First-principles data

r2SCAN+rVV10 run on (001)-oriented polar orthorhombic HfO2 (space group Pca2_1) between short-circuited titanium-terminated TiN(111) electrodes, 8 cation planes thick, rock-salt TiN strained to fit the film, abrupt single-domain model, polarization counted from cubic fluorite, with 1 O added for each outermost cation at its top interface, polarized away from the top interface, planes counted from the interface that the polarization points away from (remark: not checked against measurements) finished: polar cation–anion off-centring along the film normal in cation layer 7 = 0.28 angstrom
r2SCAN+rVV10 run on wurtzite-structured Al0.67Sc0.33N(0001) thin film with ruthenium (0001) top and bottom electrodes shorted together, 8 cation planes thick, ordered alloy with zigzag chains of the rarer cation, hcp Ru strained to fit the film, abrupt single-domain model, with 1/3 N added for each outermost cation at its top interface, polarized away from the top interface, planes counted from the interface that the polarization points away from (remark: not checked against measurements) finished: polar cation–anion off-centring along the film normal in cation layer 7 = 0.49 angstrom, polar cation–anion off-centring along the film normal in cation layer 8 = 0.53 angstrom
r2SCAN+rVV10 run on short-circuited W(110)/wurtzite AlN(0001)/W(110) capacitor, 8 cation planes thick, bcc W strained to fit the film, abrupt single-domain model, polarized from bottom to top, with one N vacancy in the outermost layer at the top interface, one per 42 Å², neutral cell, planes counted from the interface that the polarization points away from (remark: not checked against measurements) finished: polar cation–anion off-centring along the film normal in cation layer 7 = 0.60 angstrom
r2SCAN+rVV10 run on a shorted capacitor of polar (Pca21) Hf0.5Zr0.5O2 (001) between Si-ended CoSi2(001) electrodes, 8 cation planes thick, ordered alloy, fluorite-type CoSi2 strained to fit the film, abrupt single-domain model, polarization counted from cubic fluorite, with 1/2 O added and 1/2 H added for each outermost cation at its top interface, polarized away from the top interface, planes counted from the interface that the polarization points away from (remark: not checked against measurements; the electrode is strained by up to 5.1%; an electrode reconstructed) finished: polar cation–anion off-centring along the film normal in cation layer 7 = 0.25 angstrom